DFT results

Within r2SCAN+D4, trigonal Ge2As2Te5 in #164 is found to have a density of 6.28 g/cc and an energy above the convex hull of competing phases of 39 meV/atom. Experimentally, Ge2As2Te5 (P-3m1) has a density of 6.3 g/cm³ (trigonal, X-ray density).
orthorhombic lutetium yttrium carbide Lu2YC in #71 was studied in r2SCAN+D4, where its density equals 7.90 g/cc, its energy above the convex hull of competing phases equals 91 meV/atom and its density of states at the Fermi energy equals 0.59 per eV per atom.